Simulation summary

[scalar-relativistic r²SCAN] an isolated pair of neutral Co and Y atoms, lowest electronic state found: highest occupied molecular orbital energy at a separation of 2 Å = -3.21 eV
[r²SCAN ΔSCF on r²SCAN+rVV10 geometries] p(2×2)-O/Ir(111) (0.25 ML, fcc hollow), surface Ir atom (bonded to 9 Ir, and to C of the adsorbate; 1.1 Å below the adsorbate-free surface's top heavy atom) beside the adsorbed product of the step RuCp2 → C10H9Ru* + H* (RuCp2 dissociates at a C-H bond of a ring), coverage 0.98 per nm² (remark: its lab check passed, but had no case like this; the product may have lower forms): Ir 4f7/2 BE (vs. EF, one-point calibration to experiment) = 60.47 eV, Ir 4f7/2 chemical shift referenced to the substrate's own Ir 4f7/2 line = -0.34 eV, Ir 4f7/2 BE shift from the substrate line (initial-state part only) = -0.48 eV, Ir 4f7/2 final-state shift vs. the substrate line = 0.14 eV
[r²SCAN+rVV10] O-adsorbed Al(110) (θ = 13.3 O/nm², initially adsorbate-free surface), 0.90 nm² cell (remark: a rebuilt layer, which a real surface needn't reach): mean Bader charge before the modification, lifted surface Al bonded to 4 O of the added atoms = -0.04 e, Bader charge after modification (mean), lifted surface Al bonded to 4 added O = 2.57 e, ⟨d_Al–Al⟩ of intact back bonds prior to surface modification (lifted surface Al bearing 4 added O) = 2.805 Å, mean Al–Al back-bond length after modification (intact bonds, lifted surface Al bound to 4 added O) = 2.831 Å
[r²SCAN+rVV10] bare bixbyite Y2O3(111), reaction Y* + WF6(g) → [1 W in Y's place, with 3 F adsorbed]* + YF3(g) at a top Y atom (originally bonded to 5 O), 1.94 nm² cell (remark: not checked against measurements): conversion-step reaction energy (negative = exothermic) = -4.83 eV
[r²SCAN+rVV10//rev-vdW-DF2] splitting of chemisorbed SiHCl2 into adsorbed SiHCl and a chlorine adatom on Si-terminated NbSi2(10-12) (remark: not checked against measurements): reaction energy with each species adsorbed separately = -0.69 eV
[r²SCAN-D4//PBE0-D3(BJ)] gas-phase reaction SiH2(PMe3) → SiH2 + PMe3 (remark: not checked against measurements): DH_298 (bond dissociation enthalpy) = 189.8 kJ mol⁻¹
[transition-state theory on HSE06-D3(BJ)//r²SCAN+rVV10] a-Si3N4 slab terminated by NH2 (4.3 nm⁻²) and NH (4.3 nm⁻²), reaction [CH2O3S]H* + RuO4 → [CH2O3S]ORuO2(OH)* at a full inhibitor layer of methanesulfonic acid (bound by MeSO3H + NH2* → CH3SO3* + NH3; 3.4 per nm²), less one molecule per cell,, 1.16 nm² cell, gas at 10 Pa (remark: not checked against measurements; an unconfirmed saddle; its edge-sharing tetrahedra may be unusually reactive; one patch of a glass that a learned potential made; the slab has a lower form; with estimated vibrations): log10 of the net rate per site in s⁻¹ at 150 °C, for this reaction in the absence of competing ones = -6.4, log10 of the net rate per site in s⁻¹ at 250 °C, for this reaction in the absence of competing ones = -5.1, log10 of the net rate per site in s⁻¹ at 350 °C, for this reaction in the absence of competing ones = -4.3
[r2SCAN] Σ13 (31-40)[0001] symmetric tilt grain boundary in hcp Ti (remark: this method missed its lab check; a lower structure may exist): grain boundary energy per unit area = 0.522 J/m2, V_exc per unit area = 0.05 Å
[optB88-vdW//r²SCAN+rVV10] clean TiN(100), reaction [C6H6N]* + HfCl4 → Cl* + [C6H6N]HfCl3 at a full inhibitor layer of aniline (bound by aniline → C6H6N* + ½ H2; 4.5 per nm²), 1.78 nm² cell (remark: not checked against measurements; other bonds change too): E(separated products) − E(separated reactants) = 1.41 eV
[ωB97M-V//r²SCAN+rVV10] chlorinated monoclinic HfO2(-111), with 9.2 Cl per nm², reaction Hf(CH3)3* + Cl* + CH4(g) → Hf(CH3)4* + HCl(g) at a top Hf atom (originally bonded to 4 O and 3 Cl), 1.31 nm² cell (remark: not checked against measurements; includes the strain of a crowded layer; may include a rearrangement of the surface): ΔE_uptake of the ligand = 2.44 eV
[rev-vdW-DF2] adsorbed layer of N(CH3)3 on Al-terminated NiAl(100), 1.0 nm² cell: work function of the adsorbate-covered surface at 1.0 per nm² = 3.15 eV, Δq_Bader per adsorbate (mean, negative for electron gain) at 1.0 nm⁻² = -0.17 e, work function of the adsorbate-covered surface at 2.0 per nm² = 2.48 eV, Δq_Bader per adsorbate (mean, negative for electron gain) at 2.0 nm⁻² = -0.20 e, work function of the adsorbate-covered surface at 3.0 per nm² = 2.02 eV, Δq_Bader per adsorbate (mean, negative for electron gain) at 3.0 nm⁻² = -0.22 e
[r2SCAN] amorphous In-Zn oxide (In:Zn = 1:2), O atom (bonded to 1 In and 3 Zn; 3.36 Å from the defect) at interstitial H (charge -1; as H on metal; nearest metals Zn at 1.6 Å, Zn at 1.8 Å, Zn at 2.3 Å, Zn at 3.1 Å and In at 3.3 Å) (remark: not checked against measurements; a learned potential made the glass; usually not the lowest form at this charge; includes a lasting rearrangement of the glass; without the cell's charged background, about 0.2 eV higher per unit of positive charge; with the core hole its sign may differ): initial-state O 1s binding energy relative to the average for oxygen in the defect-free film = -0.06 eV, initial-state contribution to the O 1s binding energy shift, referenced to the same atom with no defect present = -0.08 eV